FeSi-type RuSi was studied in GGA-PBEsol, where its a equals 4.690 Å, its mass density equals 8.316 g/cm³ and its mean nearest-neighbour (NN) spacing equals 2.380 Å. Measurements on it find a = 4.73 Å (FeSi type (B20)) and a density of 8.25 g/cm³ (FeSi type).